Calculated properties

OsAl (Pm-3m, no. 221), C_i migration by r2SCAN + harmonic transition-state theory (remark: not checked against measurements) => common logarithm of the diffusion constant in m² s⁻¹ at 100 °C -30.6, common logarithm of the diffusion constant in m² s⁻¹ at 400 °C -19.8, common logarithm of the diffusion constant in m² s⁻¹ at 800 °C -14.8, apparent activation energy of the diffusion coefficient at 400 °C 1.80 eV, common logarithm of the diffusion frequency factor D₀ in m²/s at 400 °C -6.4
vapor-phase ligand metathesis of MoF6 with SiH2Cl2 giving MoHF5 and SiHCl2F by transition-state theory with Eckart tunneling on ωB97M-V//ωB97X-D3(BJ) (remark: not checked against measurements) => log10 of the reaction efficiency k/k_coll at 100 °C in the high-pressure limit -17.4, log10 of the reaction efficiency k/k_coll at 200 °C in the high-pressure limit -14.9, log10 of the reaction efficiency k/k_coll at 300 °C in the high-pressure limit -13.3, log10 of the reaction efficiency k/k_coll at 400 °C in the high-pressure limit -12.1
Al(N(CH3)2)2Cl adsorbed on Al-terminated θ-CuAl2(001) by rev-vdW-DF2 (remark: this method missed its lab check on binding energies) => harmonic Gibbs free energy of adsorption at 10 Pa and 200 °C -1.20 eV, harmonic Gibbs free energy of adsorption at 10 Pa and 300 °C -0.88 eV, harmonic Gibbs free energy of adsorption at 10 Pa and 400 °C -0.56 eV
cleavage of the Si–N bond of the silicon nitride cluster model Si(NH2)2F-NHSiH3 by H2SO4 in aqueous solution, 3 further explicit waters, etchant at 1 mol/L, its parts already together, associative path by LC-ωPBE-D3(BJ)/SMD//B3LYP-D4 (remark: this method missed its lab check; the change with temperature is unreliable; probably overstates the barrier, as another protonated group would leave first; ωB97M-V's Si-N barriers are far below those from measured etch rates) => log10(k_Eyring/s⁻¹) per bond at 80 °C with 1 mol/L pre-associated etchant 6.7, log10(k_Eyring/s⁻¹) per bond at 160 °C with 1 mol/L pre-associated etchant 8.1
(111)-oriented CoSi2 with a bare surface ending in the atomic planes Si, Co, Si, surface Si atom (bonded to 3 Co and 3 Si, and to O of the adsorbate; 0.1 Å below the adsorbate-free surface's top heavy atom) beside intact adsorbed Mo(CO)6, coverage 0.91 per nm² by RPBE ΔSCF on r2SCAN+rVV10 geometries (remark: its lab check passed, but had no case like this; at best metastable, as a reacted form is lower) => Si 2p3/2 core-level binding energy relative to E_F (calibrated against one experimental peak) 99.96 eV, Si 2p3/2 binding energy shift relative to the substrate peak 0.47 eV
InGaZnO4 in a low-density amorphous state at 4.75 g/cm³, Ga atom (bonded to 4 O; 3.53 Å from the defect) at an O vacancy holding one H (charge +1; as H on metal; the missing O was bonded to 2 In and 1 Ga; nearest metals Ga at 1.8 Å, In at 2.3 Å, In at 2.7 Å, Zn at 3.2 Å and In at 3.5 Å) by r2SCAN (remark: not checked against measurements; a learned potential made the glass; without the cell's charged background, about 0.2 eV higher per unit of positive charge; with the core hole its sign may differ) => Ga 1s binding energy shift without final-state effects, relative to the Ga average in the defect-free film -0.07 eV, initial-state contribution to the Ga 1s binding energy shift, referenced to the same atom with no defect present 0.16 eV
Nd-doped, O-deficient tetragonal Hf0.5Zr0.5O2 (P42/nmc) with Nd on 18.8% of cation sites and compensating vacancies on 4.69% of O sites, stress-free, one quasi-random Hf13Zr13Nd6O61 cell by r2SCAN+rVV10 (remark: the tetragonal cell is distorted, and is tetragonal only on average; the cell is held, and may deform if free; nearer to cubic than to tetragonal) => mean Born effective charge on Nd atoms 4.13 e, mean Born effective charge on Hf atoms 5.26 e, mean Born effective charge on Zr atoms 5.35 e, mean Born effective charge on O atoms -2.67 e
clean Ru(0001) surface, reaction Ru(PhEt)(Et-chd) → Ru(PhEt)* + Et-chd* (Ru(PhEt)(Et-chd) = (1-ethyl-1,4-cyclohexadiene)(ethylbenzene)ruthenium) at a full inhibitor layer of (dimethylamino)trimethylsilane (bound by SiMe3(NMe2) → SiC5H14N* + ½ H2; 1.9 per nm²), 1.57 nm² cell by r2SCAN+rVV10 (remark: not checked against measurements; a spectator ligand has slipped on or left its metal; the inhibitors move aside, over an unknown barrier) => energy change of reaction from isolated reactants to adsorbed products -0.53 eV
Mo_3 on Si(111):CH3, one CH3 per outermost Si atom, unreacted with the surface by rev-vdW-DF2 (remark: the same calculation in r2SCAN+rVV10 missed its lab check; rests on an intact structure that is metastable against reacting with the surface; the flat form isn't level) => energy of the heaped or upright form less the flat-lying form -0.03 eV
low-cristobalite SiO2(101) (single-silanol coverage: 4.9 nm⁻²), band of the O-H stretch of OH bonded to Si (one mode per cell) at the reacting site after the step O-H* + SiH3(NiPr2) → O-SiH3* + HNiPr2, 1.6 nm² cell by rev-vdW-DF2 (remark: not checked against measurements; the product may have lower forms) => surface-normal component of the infrared intensity per cell 24 km/mol
gaseous YH(OEt)2, name: diethoxohydridoyttrium by ωB97M-V//ωB97X-D3(BJ) => positive-ion energy change on relaxing from the neutral's geometry -0.60 eV, energy change of the anion on relaxation from the neutral geometry -0.23 eV
gas-phase reaction TaI5 + H2S → TaI4(SH) + HI by transition-state theory on ωB97M(2)//PBE0-D3(BJ) (remark: not checked against measurements; the barrier from the reactants' complex may be much higher) => decadic logarithm of the rate per molecule (s⁻¹) at T = 200 °C with 100 Pa of the co-reactant -0.9, decadic logarithm of the rate per molecule (s⁻¹) at T = 300 °C with 100 Pa of the co-reactant -0.3, decadic logarithm of the rate per molecule (s⁻¹) at T = 400 °C with 100 Pa of the co-reactant 0.1
Pt7Cu (Fm-3m, no. 225), r2SCAN structure by LAK + Boltzmann transport with a constant mean free path (remark: not checked against measurements) => transverse ordinary magnetoresistance Δρ/ρ_0 (three-axis mean, B × mean free path = 100 T·nm) 4.5 %, transverse ordinary magnetoresistance Δρ/ρ_0 (three-axis mean, B × mean free path = 1000 T·nm) 66 %, longitudinal orbital MR (three-axis average, field × mean free path = 100 T nm) 3.0 %, longitudinal orbital MR (three-axis average, field × mean free path = 1000 T nm) 42 %
adsorbed Si2H6 on a bare β-Ga2O3 (010) surface, coverage 0.73 per nm², intact by ωB97M-V//r2SCAN+rVV10 (remark: not checked against measurements; the surface is metastable, as it has a lower form; at best metastable, as a reacted form is lower in r2SCAN+rVV10) => electronic adsorption energy ΔE_ads, exothermic negative -1.05 eV
amorphous oxide with a metal composition of In:Ga:Zn = 2:1:1, O atom (bonded to 3 In and 1 Ga; 2.45 Å from the defect) at an O vacancy (charge 0; the missing O was bonded to 3 In; nearest metals In at 1.7 Å, In at 1.9 Å, In at 2.3 Å, In at 3.1 Å and Ga at 3.3 Å) by LAK on r2SCAN geometries (remark: such values missed their lab check; a learned potential made the glass) => NQCC C_Q for ¹⁷O 2.23 MHz
PtAl2 (Fm-3m), O trapped at a vacancy of Al, O next to 3 Al, one Pt atom moved from its own site to a site of Al by r2SCAN => shortest O-Al interatomic distance 1.82 Å, distance from O to the nearest ideal Pt lattice site (vacant) 1.26 Å
interstitial O near the interface of amorphous Al2O3 on amorphous InGaZn4O7, 5.4 Å into the amorphous Al2O3 from interface 2, bonded to 1 O at charge +2, bonded to 4 Al at charge -2 by HSE06 (remark: one site in one model; a metastable level; the glass itself may hold the carrier; this method missed its lab check; includes rebonding) => E − E_V of amorphous InGaZn4O7 for the vertical +2 → +1 transition 3.07 eV, E_rel (q: +2 → +1, after the vertical transition) 2.15 eV, mass-weighted atomic displacement on charge capture or emission, ΔQ (+2/+1) 6.7 amu^½ Å
amorphous oxide with a metal composition of In:Ga:Zn = 1:3:2, In atom (bonded to 6 O at 2.10 to 2.30 Å), defect-free, quenched sample 5 by r2SCAN with semicore states (remark: such values missed their lab check, which had only other elements; a learned potential made the glass) => indium-115 quadrupolar coupling C_Q -158 MHz
gas-phase reaction [GaH2(SH)]2 → 2 GaH2(SH) by ωB97M-V//PBE0-D3(BJ) (remark: not checked against measurements) => ΔH_298K of dissociation 119.4 kJ mol⁻¹, reaction free energy at 298 K and 1 bar 66 kJ mol⁻¹, reaction free energy at 500 K and 1 bar 28 kJ mol⁻¹, reaction free energy at 700 K and 1 bar -8 kJ mol⁻¹
clean Ir(111) surface, B atom (in B2H3; bonded to 2 H and B, and to 2 Ir of the surface; one of 2 alike) of reacted B2H6 (split into B2H3 (on Ir) and 3 × H (on Ir)), coverage 0.98 per nm² by r2SCAN on r2SCAN+rVV10 geometries (remark: other products may be lower) => initial-state Bader charge of B (no core hole) 1.12 e, net Bader charge of the core-ionized boron atom, core-hole charge included -0.39 e, adsorbate Bader electron gain in the core-hole state (overstates charge transfer) 1.36, max–min spread in initial-state B 1s chemical shifts among like atoms 0.26 eV
gaseous bis(tert-butylimido)bis(dimethylamido)tungsten (W(NtBu)2(NMe2)2), N atom (bonded to 2 C and W; one of 2 alike), isolated molecule by PBEsol ΔSCF on r2SCAN+rVV10 geometries (remark: its lab check passed, but lacked some of these elements) => N 1s CEBE (vs. vacuum, calibrated to one measured line) 403.49 eV, N 1s BE shift from N with 3 bonded H neighbors in NH3 vapor -2.03 eV
slab model of the orthorhombic Pca21 HfO2 (011) surface (free-standing, 8 cation layers), polar axis c, with 3 H2O taken up on each face and 1 × (H⁺ taken off on the positive face and H⁺ added on the negative face) per 37 Å² cell by one-shot HSE06 on r2SCAN+rVV10 orbitals and geometries (remark: not checked against measurements; rough, as the bare film leaves this phase) => energy change per cell on H2O uptake, relative to the bare film (negative if favourable) -6.489 eV
zinc oxide (ZnO) (P6_3mc, no. 186), substitutional Te solute on the O site at the (0001) growth fault (I1), charge 0 by r2SCAN (remark: not checked against measurements) => E_seg at the site nearest the fault plane, negative for binding -0.072 eV, ΔE_seg (most favorable site near the fault, negative = segregation favored) -0.107 eV, Δγ per 1% of sites (dilute random solution estimate) -0.8 mJ/m²
clean W(110) surface, reaction thiophene → C4H4S* (with its ring open), 1.13 nm² cell, gas at 10 Pa by transition-state theory on optB88-vdW//r2SCAN+rVV10 (remark: r2SCAN+rVV10 missed its lab check on sticking probabilities; the saddle may be that of another motion) => common logarithm of the net per-site reaction rate in s⁻¹ at 150 °C, competition from other reactions ignored 4.4, common logarithm of the net per-site reaction rate in s⁻¹ at 250 °C, competition from other reactions ignored 4.4, common logarithm of the net per-site reaction rate in s⁻¹ at 350 °C, competition from other reactions ignored 4.4, common logarithm of the net per-site reaction rate in s⁻¹ at 450 °C, competition from other reactions ignored 4.3
gas-phase ion-pair formation e⁻ + CoMe2 → CoMe⁺ + CH3⁻ + e⁻ by PBE0-D3(BJ)//ωB97X-D3(BJ) (remark: not checked against measurements) => thermochemical threshold at 0 K 9.65 eV
the reaction C2* → 2 C* on Si-terminated MnP-type RhSi(011) (axes b < a < c) by harmonic transition-state theory on r2SCAN+rVV10//rev-vdW-DF2 (remark: the same calculation in rev-vdW-DF2 missed its lab check on barriers; the surface itself rearranges) => log10 of the forward rate constant in s⁻¹ at 200 °C -18.8, log10 of the forward rate constant in s⁻¹ at 300 °C -13.2, log10 of the forward rate constant in s⁻¹ at 400 °C -9.3, base-10 logarithm of the per-site reverse rate constant in s⁻¹ at 300 °C and unit coverages -0.8
amorphous Si3N4, surface groups: 4.3 NH2/nm² + 4.3 NH/nm², reaction NH2* + Hthd → thd* + NH3 (Hthd = 2,2,6,6-tetramethyl-3,5-heptanedione (enol)), 2.33 nm² cell by HSE06-D3(BJ)//r2SCAN+rVV10 (remark: not checked against measurements; its edge-sharing tetrahedra may be unusually reactive; one patch of a glass that a learned potential made; the slab has a lower form) => ΔE, separated reactants → separated products -0.54 eV
isolated Pt⁰–Au⁰ atom pair, lowest electronic state found by scalar-relativistic r2SCAN => energy separation of the two lowest-lying electronic configurations found at an internuclear distance of 2.2 Å 0.01 eV, energy separation of the two lowest-lying electronic configurations found at an internuclear distance of 2.4 Å 0.03 eV
titanium disilicide (TiSi2) (Fddd, no. 70), C54 structure, axes b < a < c, in biaxial tension in (100), equal strains in the plane, free along its normal by r2SCAN (remark: past the first instability in r2SCAN) => perpendicular strain ε_⊥ at an in-plane biaxial strain of 10% -1.6 %, perpendicular strain ε_⊥ at an in-plane biaxial strain of 12% -2.4 %, perpendicular strain ε_⊥ at an in-plane biaxial strain of 14% -3.5 %, perpendicular strain ε_⊥ at an in-plane biaxial strain of 16% -6.2 %
gaseous GaCl3(NHMe2)⁻, doublet, anion of: trichloro(dimethylamine)gallium by ωB97X-D3(BJ) => maximum Hirshfeld atomic spin population for Cl 0.16, Hirshfeld spin population on the dimethylamine ligand 0.03
polar tetragonal (P4mm) PbTiO3(001) slab between the (001) faces of two short-circuited platinum electrodes, 17 cation planes thick, ending in TiO2, at -3% biaxial strain, fcc Pt strained to fit the film, abrupt single-domain model by r2SCAN+rVV10 (remark: not checked against measurements) => out-of-plane polarization ratio P_mid-film/P_bulk 102 %
gas-phase dissociative electron attachment e⁻ + AlCl(OEt) → AlCl⁻ + OEt by PBE0-D3(BJ)//ωB97X-D3(BJ) (remark: not checked against measurements; a structure keeps a stray imaginary mode) => thermochemical threshold at 0 K 2.46 eV